First-principles data

When Mo on Ga's site in wurtzite GaN [P63mc] (charge +1, spin 1, about C3v symmetry, nucleus: Ga with 4 N at 1.94 to 1.98 Å, 3.27 Å from the atom with the most spin, mean of 3 alike) is calculated with HSE06 (remark: the isotropic part lacks core polarization), the A_iso(⁶⁹Ga) is 32.0 MHz and the anisotropic part (A∥ − a_iso)/2 of the ⁶⁹Ga hyperfine interaction is 2.16 MHz.
When a Ga-on-As antisite neighboring S replacing As in zinc-blende AsGa [F-43m] (charge 0, spin 1/2, about C1 symmetry, nucleus: Ga with 1 Ga at 2.37 Å and 3 As at 2.46 to 2.47 Å, 2.37 Å from the atom with the most spin) is calculated with r2SCAN on HSE06 geometries (remark: sensitive to the k-mesh; rough, as it's sensitive to the k-mesh; the isotropic part lacks core polarization; in a test radical the isotropic part was over 25% off the all-electron value), the A_iso(⁶⁹Ga) is -43.1 MHz and the anisotropic part (A∥ − a_iso)/2 of the ⁶⁹Ga hyperfine interaction is 0.43 MHz.